Calculated properties

Crystal & Symmetry & System & Functional & Result & lab value \\
\hline
Hf3 N2 & R3m & biaxially strained by +0.75% in the (0001) plane & PBE & strain component in the direction normal to (0001) -0.518 % & - \\
Co1 F1 Mg2 O3 & Pnma & - & PBE+U & length of lattice vector a 10.11 Å; unit-cell parameter b 3.122 Å; unit-cell edge length c 10.91 Å & - \\
MgSn5O6 & P4mm & - & r²SCAN+D3(BJ) & calculated band gap E$_g$ 0.59 eV & - \\
Cu1 Gd1 Sn1 & P6$_3$mc & - & PBE & mean atomic volume 22.3 Å³/atom & - \\
ordered In$_{0.5}$Ga$_{0.5}$S & R3m & lattice parameters set to InGaSe$_2$ values & MACE-MPA-0+D3(BJ) (machine-learned potential) & c$_{44}$ 10.23 GPa; polycrystalline Poisson's ratio ν (Hill average) 0.141 & - \\
O10 Ta3 V1 & Pm & at 5 GPa & revPBE+D3(BJ)-ATM & calculated direct gap E$_g$,dir 1.693 eV & - \\
B1 zinc oxide & - & biaxially strained by +1.6% in the (001) plane & RPBE & orientationally averaged effective hole mass (harmonic average) 0.792 m0 & unstrained ZnO (P63mc): hole mass = 0.59 m_e (overall value) \\
Cu3TaSe3S & R3m & - & GW (G0W0@PBE) & calculated direct gap E$_g$,dir 2.631 eV & - \\